compound  space group  theory  remark  directionally averaged hole effective mass (harmonic mean) [m_0]
AlGa2InO6  R3, no. 146  DFT (PBEsol)  doubtful  1.469